Calculated properties

Within r2SCAN, tetragonal BiCuOTe (bismuth copper oxytelluride) (P4/nmm) is found to have a mass density of 8.84 g/cm^3, an energy relative to competing phases of 24 meV/atom and a cohesive energy of 3.42 eV/atom.
An interstitial P atom in tetragonal Hf3GeO8 (I-42m) was studied in r2SCAN, against HSE06's band edges, where its depth of the donor charge transition level from the CBM equals 2.94 eV, its acceptor energy level EA measured from the top of the valence band equals 3.45 eV and its distance of the deepest charge transition level from the closer band edge equals 2.94 eV.
Within G0W0 from r2SCAN (with r2SCAN's spin-orbit coupling added), orthorhombic Mg3WN4 (Pmn21) is found to have a minimum vertical band gap from one-shot GW with spin-orbit coupling of 5.39 eV and a computed minimum direct gap minus fundamental gap from G0W0 with spin-orbit coupling of 0.21 eV.
Within r2SCAN+rVV10, a neutral Ag vacancy in AgAlSeS (Cc) (Ag-rich) is found to have a formation energy of 1.05 eV.
monoclinic Hf2Co3Ni4 (C2/m) was studied in r2SCAN, where its compression modulus equals 197 GPa.
Within an optimally tuned hybrid with spin-orbit coupling, HfSe2S (P21/m) is found to have a computed band-gap energy of 1.43 eV.
orthorhombic KBa2O (Cmme) (spin-restricted) was studied in r2SCAN+rVV10, where its mass density equals 2.51 g/cm^3, its cohesive energy equals 3.45 eV/atom and its density of states at the Fermi level equals 0.671 per eV per atom.
Within r2SCAN, a (2 0 1)-oriented surface of orthorhombic VCr2Si6 (C222) is found to have a surface formation energy of 1.90 J/m2.
Within r2SCAN, the (0001) surface of La4ZrN4 (R-3m) is found to have a work function of 3.67 eV.
Within the study of doping limits (r2SCAN+rVV10, against HSE06's band edges), tetragonal AgCuInGaTe4 (I-4) is found to have an n-type doping limit below the CBM of 0.524 eV and a p-type dopability limit above the valence band edge of -0.24 eV.
Within r2SCAN+rVV10, tetragonal CaLaN4 (P4/mmm) is found to have an average volume per atom of 13.7 A^3/atom.
Within r2SCAN+rVV10, monoclinic Li4Zr3O8 (P2/c) is found to have a net spin moment of 0.00 Bohr magnetons per atom.
rhombohedral ZrP2Se6 (R3) was studied in r2SCAN+rVV10, where its mass density equals 4.25 g/cm^3, its energy relative to competing phases equals -1 meV/atom and its cohesive energy equals 3.84 eV/atom.
cubic Nd63W (Fm-3m) was studied in r2SCAN, where its formation enthalpy equals 0.06 eV/atom.
The (010) surface of Ti4TaV (C2/m) was studied in r2SCAN, where its surface formation energy equals 2.08 J/m2.
Within r2SCAN, the (10-2) surface of IrP3O9 (P-1) is found to have a surface formation energy of 0.99 J/m2.